Calculations on GdLu2Al5O12 in No. 122 with r2SCAN+rVV10 yield a bulk modulus of 195 GPa.
Calculations on Li3Pr3W2O12 garnet with DFT-r2SCAN yield a bulk modulus of 132 GPa.
With DFT-r2SCAN, we obtain for Lu2Hf2ZrC2N3 in No. 139 a bulk modulus of 224 GPa.
With r2SCAN+U+rVV10, we obtain for Cu2WO4 in No. 2 a bulk modulus of 74 GPa.